First-principles data

Crystal; Symmetry; System; Functional; Remark; Substitution energy E_sub [eV]
ZrTiPd2Cu2Al2; P-4m2, no. 115; substitutional W impurity at the Ti site, 1 in every 4 substituted; r²SCAN; -; 2.34
Y4AsSb3; Cmmm; Si substituting for As, 1 in 4; r²SCAN; -; 2.40
La6GeTe3S2; C2/m, no. 12; substitutional Se impurity at the Te site (site 2 of 2), 1 in every 9 substituted; DFT-LDA; doubtful: it includes the strain energy of another functional's geometry; -0.62
ZrGeO4; I41/a; Se substituting for Ge, 1 in 4; r²SCAN; -; 5.01
V5S4; I4/m, no. 87; substitutional Ni impurity at the vanadium site (7-fold site), 1 in every 15 substituted; SOGGA; -; 1.32
ordered Hf0.5Zr0.5Ga; Cc, no. 9; substitutional Si impurity at the Ga site (next to 2 Ga, 3 Hf and 4 Zr), 1 in every 16 substituted; HSE; doubtful: it includes the strain energy of another functional's geometry; -0.72
GaAl2Te3; C2/m, no. 12; substitutional Cd impurity at the Al site (next to 1 Al and 3 Te), 1 in every 12 substituted; HSE06+D3(BJ); doubtful: it includes the strain energy of another functional's geometry; 0.89
Cr4Fe5; I4/mmm, no. 139; substitutional Co impurity at the Cr site, 1 in every 12 substituted; GGA-PBEsol; doubtful: the cells may be in different spin or electronic states, so their differences needn't come from the stated change; 0.11
Au4In3SnSb4; Cm, no. 8; substitutional Ga impurity at the In site (next to 4 Au, 3 Sb and 3 Sn), 1 in every 9 substituted; r²SCAN; -; 0.23
Sr2CaNAs; Imma, no. 74; substitutional S impurity at the As site, 1 in every 6 substituted; r2SCAN+D3(BJ); -; -0.25
2H-WTe2; -; substitutional Sb impurity at the Te site, 1 in every 16 substituted; PET-OMat-S (machine-learned potential); doubtful: it includes the strain energy of another functional's geometry; 1.06
Mg2Mo3O8; P63mc; Bi substituting for Mg (6-fold site), 1 in 4; GGA-PBEsol; doubtful: this method may have relaxed the cell to another structure than the given one; 3.97
SrAl3Si; I4mm; Zn substituting for Si, 1 in 5; PET-MAD-S 1.6 (machine-learned potential); -; -0.34
Nb2W2SeTe7; P3m1, no. 156; substitutional Bi impurity at the Te site (site 6 of 7), 1 in every 21 substituted; r2SCAN+rVV10; -; 1.50
RhPt6Au; P4/mmm, no. 123; substitutional Hg impurity at the Au site, 1 in every 4 substituted; rMS-RPBEl; doubtful: it includes the strain energy of another functional's geometry; 0.08
Mo3Al2C; P4132; Sn substituting for Al, 1 in 16; PET-OMat-S (machine-learned potential); -; 1.48